Simulation summary

| formula | symmetry | case | theory | remark | result |
|---|---|---|---|---|---|
| W | Pm-3n | Ni on W's site, the lowest of the inequivalent sites | r2SCAN meta-GGA | - | Bader charge of Ni -0.56 e; magnetic moment of Ni 0 μB; relaxation volume -6.0 Å³; shortest Ni-W distance 2.78 Å |
| atomic Cl adsorbed on Al-terminated D023-ZrAl3(110) | - | - | detailed balance with unit sticking on rev-vdW-DF2 | this method missed its lab check on binding energies | log10 of the desorption rate constant in s⁻¹ (200 °C) -29.1; log10 of the desorption rate constant in s⁻¹ (300 °C) -21.5; log10 of the desorption rate constant in s⁻¹ (400 °C) -16.2 |
| hydroxylated monoclinic HfO2(-111) surface (2.3 terminal OH/nm², 2.3 bridging OH/nm²) | - | C atom (in C6H15HfN2; bonded to 3 H and N; one of 2 alike) of the adsorbed product of the step O-Hf(NEtMe)3* → O-Hf(NEtMe)(NMeCHMe)* + HNEtMe (earlier: Hf(NEtMe)4 binds at O-H and loses NEtMe as HNEtMe), θ = 0.76 nm⁻² | r2SCAN ΔSCF on r2SCAN+rVV10 geometries | not checked against measurements; the product may have lower forms | core-level C 1s binding-energy shift (relative to C bonded to 3 H and N in gaseous Hf(NEtMe)4, a mean over 4 such atoms) -0.23 eV; initial-state part of the C 1s shift (relative to C bonded to 3 H and N in gaseous Hf(NEtMe)4, a mean over 4 such atoms) 0.65 eV; final-state (screening) part of the C 1s shift (relative to C bonded to 3 H and N in gaseous Hf(NEtMe)4, a mean over 4 such atoms) -0.88 eV |
| amorphous In-Ga-Zn oxide (In:Ga:Zn = 1:3:6) | - | O atom (bonded to 4 Zn; 2.60 Å from the defect) at interstitial H (charge -1; as H on metal; nearest metals Zn at 1.7 Å, Ga at 1.9 Å, Zn at 2.1 Å, Ga at 2.4 Å and Zn at 2.9 Å) | r2SCAN meta-GGA | such values missed their lab check; a learned potential made the glass; usually not the lowest form at this charge | quadrupole coupling C_Q of ¹⁷O 1.43 MHz; field-gradient asymmetry η 0.58 |
| cubic ordered ZnSe0.25S0.75 | P-43m, No. 215 | Al at the Zn position (Al_Zn), ordered alloy | DD-RSH-CAM + a hydrogenic model with r2SCAN's band mass | this method missed its lab check | transition level above valence band (+1/0) 3.67 eV; transition level below conduction band (+1/0) 0.03 eV |
| amorphous ternary oxide containing gallium and zinc in a mole ratio of 5 to 1 | - | O atom (bonded to 2 Ga and 1 Zn at 1.82 to 1.94 Å), sample 3, generated by quenching, no defect introduced | HSE06 on r2SCAN geometries | such values missed their lab check; a learned potential made the glass | quadrupole coupling C_Q of ¹⁷O 5.59 MHz |
| cubic yttrium oxide | - | Hf_i migration, path: the lowest for long-range travel, charge +2 | r2SCAN meta-GGA | not checked against measurements | migration barrier 2.13 eV; migration volume (positive if pressure raises the barrier) 5.0 Å³; slope of the migration barrier with tensile biaxial strain in the (001) plane (minimum over orientations) -176 meV/%; slope of the migration barrier with tensile biaxial strain in the (001) plane (maximum over orientations) 63 meV/%; slope of the migration barrier with tensile strain under uniaxial stress along [110] (minimum over orientations) -158 meV/%; slope of the migration barrier with tensile strain under uniaxial stress along [110] (maximum over orientations) 105 meV/% |
| dissociation of adsorbed Cp2MoH2 into adsorbed CpMoH2 and Cp on the Mo(321) surface bearing 10.8 O per square nanometre | - | lateral cell area: 1.67 nm² | optB88-vdW//rev-vdW-DF2 | the same calculation in rev-vdW-DF2 missed its lab check on clean surfaces' barriers; the saddle has no imaginary mode on a rigid slab | energy of the transition state relative to the gas-phase reactant -2.00 eV; energy of the transition state less that on the clean surface, both relative to the gas 2.34 eV |
| SiO2(101) (α-cristobalite, single SiOH: 4.9 nm⁻²) | - | C atom (in C8H26N4Zr; bonded to 3 H and N; one of 8 alike) of reacted Zr(NMe2)4 (turned into C8H26N4Zr (with H2 from the slab, on O)), θ = 0.61 nm⁻² | HSE06 ΔSCF on r2SCAN+rVV10 geometries | not checked against measurements; other products may be lower | core-level C 1s binding-energy shift (relative to C bonded to 3 H and N in gaseous Zr(NMe2)4, a mean over 8 such atoms) 0.47 eV |
| zinc-blende GaP | F-43m | Rh on Ga's site, net spin 1 μB at charge +1 and 0 μB at charge 0 | r2SCAN meta-GGA | the spin is unsure; this method missed its lab check | transition level above valence band (+1/0) 0.41 eV; transition level below conduction band (+1/0) 1.43 eV |
| monoclinic gallium oxide | - | C-vacancy pair (C_O–V_O), O sites: CN = 3 to Ga, d_avg = 1.91 Å, and CN = 4 to Ga, d_avg = 2.01 Å, M = 0 μB (q = 0), 1 μB (q = -1) | DD-r2SCAN | one charge is never the lowest (negative U); one vibration describes it poorly; such values missed their lab check | Huang Rhys factor (charge 0, from the geometry of charge -1) 91; effective phonon energy (charge 0, along the 0/-1 configuration coordinate) 17 meV; effective phonon energy (charge -1, along the 0/-1 configuration coordinate) 24 meV |
| near-interfacial O_i defect in an a-HfO2/a-Al2O3 stack | - | 0.9 Å into the amorphous HfO2 from interface 1, bonded to 1 Hf + 1 O at charge +2, bonded to 2 Al + 1 Hf at charge -2 | HSE06 hybrid DFT | one site in one model; includes a wider rearrangement of the stack; not converged with the cell's size; this method missed its lab check; includes rebonding | vertical level above valence band of amorphous HfO2 (charge +2 to +1) 3.25 eV; relaxation energy after the vertical transition (charge +2 to +1) 2.23 eV; mass-weighted displacement ΔQ between the charge states (+2/+1) 12.3 amu^½ Å |
| amorphous Al2O3 with 7.2 OH per nm² | - | N atom (in C8H25N4Zr; bonded to 2 C and Zr; one of 3 alike) of reacted Zr(NMe2)4 (turned into C8H25N4Zr (with H from the slab, on O)), coverage 0.45 per nm² | r2SCAN on r2SCAN+rVV10 geometries | one small patch, and a learned potential made the glass; the surface is metastable, as it has a lower form; other products may be lower | Bader charge of N (ground state) -1.28 e; Bader charge of N (with the core hole, counting its charge) -1.21 e; adsorbate's gain of Bader electrons with the core hole (which overstates the charge transfer) 0.11; range of the initial-state N 1s shifts over the like atoms (highest less lowest) 0.18 eV |
| cubic silicon | Fd-3m, No. 227 | interstitial manganese atom at a 90° Shockley partial dislocation, Burgers vector 1/6⟨112⟩, line along ⟨110⟩, glide plane (111), core structure: glide set, with the double-period reconstruction, one defect per 15.4 Å of line | r2SCAN meta-GGA | not checked against measurements | transition level above the bulk valence band (+1/0, at the core) 0.54 eV; transition level above the bulk valence band (+2/+1, in the bulk) 0.04 eV; transition level above the bulk valence band (+1/0, in the bulk) 0.47 eV |
| polar Pca2₁ ZrO2 containing Sc on 12.5% of cation sites together with compensating O-site vacancies on 3.12% of O sites | - | film orientation (001), 0% biaxial strain, Zr28Sc4O62 simulation cell, one quasi-random structure | DFT-LDA | not checked against measurements | lattice constant a 5.148 Å; lattice constant b 5.025 Å; lattice constant c 5.050 Å |
| one Si atom on free-standing graphene with a single C vacancy whose 3 rim atoms are replaced by N | - | - | transition-state theory on r2SCAN+rVV10 | not checked against measurements; only between two bound sites, not for getting free; leaving the opening costs more; rough, by a factor of ten or more; no tunnelling | log10 of the rate of crossing the barrier through the sheet in s⁻¹ (from where it lands, 25 °C) -41.6; log10 of the prefactor for crossing the barrier through the sheet in s⁻¹ (from where it lands, 25 °C) 12.2; log10 of the rate of crossing the barrier through the sheet in s⁻¹ (from where it lands, 400 °C) -11.4; log10 of the prefactor for crossing the barrier through the sheet in s⁻¹ (from where it lands, 400 °C) 12.4 |
| tetragonal vanadium trialuminide | I4/mmm, No. 139 | D0₂₂, ideal shear in the (001)[010] system, relaxed (other stresses zero) | r2SCAN meta-GGA | past the first instability in r2SCAN | shortest V-Al distance (among the unstrained crystal's neighbours, at the highest stress) 2.57 Å; longest V-Al distance (among the unstrained crystal's neighbours, at the highest stress) 3.39 Å; shortest Al-Al distance (among the unstrained crystal's neighbours, at the highest stress) 2.57 Å; longest Al-Al distance (among the unstrained crystal's neighbours, at the highest stress) 3.25 Å |
| unsupported (100) nanosheet comprising 6 cationic layers of orthorhombic Pca21-Hf0.5Zr0.5O2 | - | P ∥ c, alternating Hf/Zr planes, 1×2 supercell, unpassivated, 1 Be_Hf + 1 V_O per 51 Å² cell, dopants in the subsurface cation layer of the face with the lower pre-doping vacuum level | LDA on r2SCAN+rVV10 geometries | the same calculation in r2SCAN+rVV10 missed its lab check; the doped film is only metastable; the doped film is only metastable with the dopants in the middle; includes a rearrangement of a face with the dopants in the middle | segregation energy from the film's middle (negative if favorable) -1.791 eV per Be |
| bare Ag(111) | - | ordered monolayer of the thiol C6HF5S (R-SH → RS* + ½ H2, R = pentafluorophenyl), 2.78 molecules per nm², 1 per cell | rev-vdW-DF2 | this kind of calculation missed its lab check; without the metal adatoms that real thiolates bind; such changes were mostly too negative | change in work function on coating 0.72 eV |
| p(2×2) buckled-dimer reconstruction of clean Ge(100) | - | band of the umbrella of CH3 bonded to N (mixed with the antisymmetric deformation of CH3 bonded to N; 8 modes per cell) at the reacting site after the step Hf(NMe2)4 → Hf(NMe2)3* + NMe2*, A_cell = 1.3 nm² | DFT (PBEsol) | not checked against measurements; another conformer than in r2SCAN+rVV10; the product may have lower forms | infrared intensity (per cell, field normal to the surface) 4.8 km/mol |
| reaction Ir(MeCp)(chd)* + H* → Ir(chd)* + MeCpH* on Ir(100) | - | MeCpH: 1-methylcyclopentadiene, chd: 1,3-cyclohexadiene | r2SCAN+rVV10//rev-vdW-DF2 | the same calculation in rev-vdW-DF2 missed its lab check; an adsorbate's ring lies on the surface, and has nearly left its metal; the saddle is only one stage's, and another may be higher; the barrier may be far too high, as the path may not begin at the reactant's lowest pose; DFT didn't follow the whole path | activation barrier from the separately adsorbed reactants 1.15 eV |
| cubic cobalt | Fm-3m, No. 225 | S at a vacancy trap site, ferromagnetic phase, 12 Co in the first coordination shell of S | RPBE | it has a very soft mode at the vacancy, so its vibrations are rough | vibrational energy ħω of S in the fixed host (lowest of three modes) 5 meV; vibrational energy ħω of S in the fixed host (middle of three modes) 5 meV; vibrational energy ħω of S in the fixed host (highest of three modes) 5 meV |
| amorphous InGaZnO_x (In/Ga/Zn molar ratio 3/2/1) | - | O atom (bonded to 3 In at 2.10 to 2.22 Å), sample 8, generated by quenching, no defect introduced | HSE06 on r2SCAN geometries | such values missed their lab check; a learned potential made the glass | quadrupole coupling C_Q of ¹⁷O -4.87 MHz |
| tetragonal titanium trialuminide | I4/mmm, No. 139 | He_i migration, along [001], the slowest diffusion direction | r2SCAN+rVV10 + harmonic transition-state theory on rescaled r2SCAN geometries and vibrations | not checked against measurements; most of the impurity would be trapped at vacancies, so a measured diffusivity would be lower | log10 of the diffusivity in m²/s (100 °C) -17.8; log10 of the diffusivity in m²/s (400 °C) -12.1; log10 of the diffusivity in m²/s (800 °C) -9.4; activation energy of diffusion (Arrhenius slope at 400 °C) 0.96 eV; log10 of the diffusion prefactor D0 in m²/s (400 °C) -4.9 |
| the reaction Hf(N(CH3)2)2(NH3)(Cp)* → Hf(HN(CH3)2)(N(CH3)2)(NH2)(Cp)* on Hf/N-terminated HfN(100) | - | - | rev-vdW-DF2 | this method puts whole depositions too far uphill | reaction energy (each species adsorbed separately) -0.48 eV |
| ordered Hf0.5Zr0.5O2 | Pc, No. 7 | Fe at the Hf position (Fe_Hf), total magnetization (μB): 5 for q = -1, 4 for q = -2 | HISS | such values missed their lab check | emission width at 0 K (electron capture at charge -1) 0.59 eV |
| initially clean Nb(110) after adsorption of 9.8 I atoms per nm² | - | A = 0.92 nm² per surface cell | r2SCAN+rVV10 | a rebuilt layer, which a real surface needn't reach; from a provisional projection | mean I-Nb ICOHP (added I bonded to 2 Nb) -2.30 eV; mean I-Nb bond order ICOBI (added I bonded to 2 Nb) 0.44 |
| wurtzite gallium nitride | P63mc, No. 186 | Li-P pair (Li_Ga–P_N), charge -2, C3v symmetry, local vibrational mode: the 5th highest of 7, mostly of atoms other than the defect's Li, 2-fold degenerate, in a phonon gap | r2SCAN meta-GGA | - | share of the mode's kinetic energy (on a P 2.22 Å from the defect's Li) 0.71; share of the mode's kinetic energy (on a nearby Ga) 0.08 |
| Al+Ta co-substituted Hf0.5Zr0.5O2 with the tetragonal P42/nmc structure (cation-site fractions: 6.25% Al, 6.25% Ta) | - | Hf14Zr14Al2Ta2O64 SQS supercell, one configuration, matched to the polar phase's (001) plane at 0% biaxial strain, own lowest-energy orientation | r2SCAN meta-GGA | not checked against measurements; the tetragonal cell is distorted, and is tetragonal only on average | calculated band gap (counting any defect levels) 4.36 eV |
| the reaction AlH(CH3)2* → Al(CH3)2* + H* on Al/Ni-terminated NiAl(110) precovered with 22.4 Ni per nm² | - | 0.94 nm² cell | rev-vdW-DF2 | this method missed its lab check on clean surfaces' barriers; an adsorbed state may be short-lived | reverse activation barrier from the separately adsorbed products 0.36 eV |
| gaseous Cu(hfac)2⁺ | - | triplet, cation of: bis(hexafluoroacetylacetonato)copper | ωB97X-D3(BJ) | a ground state's spin is unsure | zero-point energy 3.678 eV |
| Bi_i in amorphous Ni60Nb40 | - | geometry-optimized from the largest cavities, site average | PBEsol on r2SCAN geometries | not checked against measurements; a learned potential made the glass; some hops end in hardly any well | solution energy at the easiest hop's saddle (against bulk Bi) 3.42 eV |